DFT results

RPBE ΔSCF on r2SCAN+rVV10 geometries run on clean NiSi(010) slab (Miller indices referred to the Pnma cell with b shortest), surface Ni atom (bonded to 4 Si, and to C and Ni of the adsorbate; 0.3 Å above the adsorbate-free surface's top heavy atom) beside intact adsorbed Ni(CO)4, 0.89 nm⁻² coverage (remark: its lab check passed, but had no case like this; the thin slab distorts; the surface is metastable, as it has a lower form; partly dissociated, with a bond stretched by over 18%; its calibration, in a metal, may not carry over; at best metastable, as a reacted form is lower) finished: Ni 2p3/2 BE (vs. EF, one-point calibration to experiment) = 853.73 eV
PBEsol ΔSCF on r2SCAN+rVV10 geometries run on clean Ni(111), surface Ni atom (bonded to 9 Ni, and to Mo of the adsorbate; 0.1 Å below the adsorbate-free surface's top heavy atom) beside reacted MoO2Cl2 (split into ClMoO2 (on Ni) and Cl (on Ni)), 1.20 nm⁻² coverage (remark: its lab check passed, but had no case like this; its calibration, in a metal, may not carry over; other products may be lower; about the mean of a spin-split line) finished: Ni 2p3/2 BE (vs. EF, one-point calibration to experiment) = 852.68 eV